chalcopyrite cadmium tin arsenide [I-42d, no. 122], (110)-oriented surface, thickness t = 4.3 Å by DFT (PBEsol) → mean distance to the nearest neighbour 2.560 Å, distance between the film's outermost nuclei 3.123 Å, shortest distance between two atoms 2.546 Å
L10 FeNi, (110)-oriented surface, thickness t = 8.7 Å by DFT (PBE) → net magnetic moment 1.71 μB/atom
beta-gallium(II) sulfide [P63/mmc, no. 194], ultrathin sheet, 1L by HSE06@PBE → calculated smallest direct gap 3.697 eV; vs measured: bulk GaS (P63/mmc): smallest direct gap = 2.83 eV (single crystal, 298 K, E0 reflection peak at zone centre, possibly excitonic, same for both polarizations)
tantalum pentoxide [Pmmn, no. 59] by SevenNet-0 (machine-learned potential) → formation energy -2.89 eV/atom; vs measured: Ta2O5 (phase not stated): formation enthalpy = -2091.6 kJ/mol (298 K)